First-principles data

According to r2SCAN+rVV10, the reaction SiCl2* → SiCl* + Cl* (decomposition of an adsorbed fragment; the group's Cl moves to a surface Ge atom that is bonded to its site) bridging neighbouring atoms of two dimers in one row (Si and Si) on otherwise clean pseudomorphic Si₀.₅Ge₀.₅(001)-2×1 on Si (−2.0% in-plane strain) (2.36 nm² cell) (remark: one random arrangement of the alloy; the reference surface relaxed to a lower form) has a d(Cl-Ge) of the new bond, product of 2.19 angstrom.